Computed values

Task: estimate the DFT (r2SCAN) result for tetragonal calcium gallium phosphide Ca4GaP (space group #123).
Answer: DOS near EF (about ±0.4 eV) 0.398 states/eV per atom

Task: estimate the DFT (r2SCAN) result for the neutral tungsten vacancy (V(W)) in tetragonal Ta-W-Ru compound Ta2W2Ru (space group #139) (25-atom simulation cell).
Answer: DOS near EF (about ±0.4 eV) 0.570 states/eV per atom

Task: estimate the PBEsol+DMFT result for aluminum at the arsenic position (Al(As)) (site 2 of 3) in tetragonal lanthanum cobalt copper arsenide La2Co3CuAs4 (space group #115) (5% Al doping).
Answer: highest long-lived on-site d-electron moment in the paramagnetic (PM) phase 0.834 μB and largest equal-time local magnetic moment of any d shell 1.568 μB

Q: What does DFT (PBEsol) give for the (110) face of tetragonal ordered Mg0.2Zn0.8Rh (space group #123) (t_film = 4.2 Å)?
A: The vacuum work function is 4.65 eV.

Task: estimate the HSE03 result for the neutral barium vacancy (V(Ba)) (4-fold site) in tetragonal Ba-Mg-In compound Ba4MgIn (space group #123) (24-atom simulation cell).
Answer: DOS near EF (about ±0.4 eV) 1.007 states/eV per atom

Q: What does hybrid DFT (HSE06) give for CsCl-type AuTm (space group #221)?
A: The net magnetic moment μ is 0.79 μB per atom.

Q: What does PET-OMat-S (machine-learned potential) give for monoclinic Sr-Au-Sn compound SrAu2Sn2 (space group #11)?
A: The V/N is 26.0 Å3/atom.

Task: estimate the DFT (r2SCAN) result for BaCaZn2Sn2 (space group P-3m1).
Answer: cell length a 4.635 Å and length of lattice vector c 9.012 Å

Q: What does MS1 give for PdPt5Cu4 (space group P2/m) (remark: doubtful: it includes the strain energy of another functional's geometry)?
A: The formation enthalpy is -0.08 eV/atom.

Task: estimate the DFT (r2SCAN) result for the neutral rubidium vacancy (V(Rb)) in orthorhombic Rb-Cd-Pb compound Rb2CdPb (space group #63) (32-atom simulation cell).
Answer: average outward movement of the atoms coordinating the defect site -0.060 Å and maximum atomic displacement in the host lattice 0.736 Å

Task: estimate the hybrid DFT (HSE06) result for rhombohedral ordered Mg0.75Zn0.25O (space group #160).
Answer: calculated widest gap in the density of states around EF 4.329 eV and calculated HOMO-LUMO energy gap ΔEHL 4.329 eV

Task: estimate the PET-OMat-S (machine-learned potential) result for a neutral Fe vacancy (8-fold site) in VFe4Al3 (space group P4/mmm) (32-atom cell, from the pure elements).
Answer: formation energy 0.88 eV